When interstitial N in a stack of amorphous HfO2 sandwiched between TaN(001) electrodes (2.1 Å from the outermost electrode layer at interface 1, areal density 8.0×10¹³ cm⁻²) is calculated with r2SCAN (remark: one site in one model), the number of electrons donated to the metal gate by the defect, Bader partitioning is -1.00, the nearest-neighbour distance of the N atom (N–Ta) is 2.1 Å and the charge state of the N atom by Bader charge partitioning is -1.75 e.